DFT results

EAM (force field) run on Cu3Pd2 (P4/mmm, no. 123), shear strain of +2.25% between the [110] and [001] directions finished: strain energy = 1.455 meV atom⁻¹, shear stress = 1.539 GPa
DFT-PBE run on CsKTeCl6 (F-43m), +2% uniaxial strain along [110], other dimensions held (remark: doubtful) finished: average electron effective mass = 0.70 m_0